strontium praseodymium manganese oxide Sr₄PrMn₅O₁₅ [C2/m] by PBE+U -> lattice constant a 16.47 Å, lattice parameter b 5.480 Å, unit-cell parameter c 6.712 Å, conventional unit-cell parameter β 105.9 degrees
magnesium tantalum niobium oxide MgTaNbO₆ [P4̄2₁m], -2.4% strain along [001], no Poisson relaxation by HSE06@PBE -> calculated bandgap energy 4.41 eV